Simulation summary

orthorhombic Co3 Mn2 Pt3 in Pmm2, orthorhombic, at the lattice parameters of Mn2Co3Ni3 by DFT (PBEsol) => average DOS within approximately ±0.2 eV of the Fermi level 1.233 states/eV per atom, spin polarization near the Fermi level 50.59 %, max. atomic spin moment ms 2.179 Bohr magnetons
zinc-blende FeN in F-43m, cubic, +0.8% uniaxial deformation along [110] by DFT (PBEsol) => average DOS within approximately ±0.2 eV of the Fermi level 0.646 states/eV per atom, mean magnitude of the group velocity on the Fermi surface 3.695 10⁵ m/s, E_strain 0.451 meV/atom, uniaxial tensile stress (negative in compression) 1.918 GPa